Calculated properties

breyite (CaSiO₃) by a fit to the RPA's screening (on r²SCAN's bands) -> inverse screening length μ 1.43 Å⁻¹
Mg5(PO4)3F (space group P63/m) by a fit to the RPA's screening (on r²SCAN's bands) -> inverse screening length μ 1.47 Å⁻¹
ZnCN₂ (space group I4̄2d) by a fit to the RPA's screening (on r²SCAN's bands) -> inverse screening length μ 1.33 Å⁻¹
CuBe₂GaS₄ (space group I4̄) by a fit to the RPA's screening (on r²SCAN's bands) -> inverse screening length μ 1.32 Å⁻¹
Zn₅Te₄Se (space group Imm2) by a fit to the RPA's screening (on r²SCAN's bands) -> inverse screening length μ 1.18 Å⁻¹
CaZrTeO₆ (space group P312) by a fit to the RPA's screening (on r²SCAN's bands) -> inverse screening length μ 1.41 Å⁻¹
La₄Ti₃O₁₂ (space group R3̄) by a fit to the RPA's screening (on r²SCAN's bands) -> inverse screening length μ 1.46 Å⁻¹
ZnIn₂GeN₄ (space group I4̄2m) by a fit to the RPA's screening (on r²SCAN's bands) -> inverse screening length μ 1.36 Å⁻¹